{"compound": "RaCO3", "space_group": "Pnma, #62", "method": "r²SCAN", "electronic band gap at the r2SCAN level without SOC [eV]": 5.02}
{"compound": "C15H13NO", "space_group": "Cc, #9", "method": "r²SCAN", "electronic band gap at the r2SCAN level without SOC [eV]": 3.01}